Computed values

## reaction IrF6* + Al* → IrF5* + AlF* on Al/Ir-terminated IrAl(110) precovered with 3.9 Al per nm², 1.02 nm² cell
rev-vdW-DF2 results
remark: the saddle is mainly another motion than the bond's breaking; further bonds break past the saddle
Ir-F distance in the transition state (breaking bond): 2.16 Å
F-Al distance in the transition state (forming bond): 4.69 Å
magnitude of the transition state's imaginary frequency (rigid slab): 161 cm-1
net Bader charge on the adsorbate in the transition state: -2.48 e
zero-point correction to the forward barrier: -0.02 eV